First-principles data

## α-Fe2O3
r²SCAN+U results
theoretical bandgap: 2.44 eV
lab value: band gap 2.1 eV (hematite, n-type)

## FeNbS3 (P21/m)
r²SCAN+rVV10 results
rigidity modulus: 25 GPa
E: 61 GPa

## Y16MgRu15O48 (P-1)
r²SCAN results
ΔEf: -2.49 eV per atom

## BaRu3O12 (R3c)
r²SCAN results
remark: the magnetic order is undecided
maximum on-site magnetic moment: 0.25 μ_B
magnetisation μ0M: 0.07 T
magnitude of the spin polarization at the Fermi level: 100 %
magnetic energy difference ΔE = E_other − EFM (lowest-energy other order): 2 meV per magnetic atom

## half-Heusler LiZnAs (F-43m)
HSE06 results
theoretical direct band gap: 1.51 eV
theoretical SOC-corrected band gap: 1.41 eV
density: 4.68 g cm⁻³
formation energy ΔEcp relative to the most competing phases: -118 meV atom⁻¹
lab value: band gap 1.5 eV (direct), density 4.58 g/cm³ (zincblende)

## Al2S3 (R-3c)
G0W0 from r²SCAN results
theoretical min. direct gap (G0W0, incl. SOC): 4.17 eV
theoretical Eg,dir − Eg (G0W0+SOC): 0.31 eV

## K2Ca2Si2O7 (P63/mmc)
r²SCAN+rVV10 results
density: 2.75 g cm⁻³
formation energy ΔEcp relative to the most competing phases: 83 meV atom⁻¹
cohesion energy: 5.69 eV per atom

## HfNbGe (I4/mmm)
r²SCAN results
magnetic moment per atom: 0.00 μ_B/atom